DFT (r2SCAN) gives TiSnSe4 (Pmn21, No. 31) (remark: doubtful: it includes the strain energy of another functional's geometry) an energy measured from that of the P3m1 ordering with an unlike-pair fraction of 0% of 38.91 meV per atom.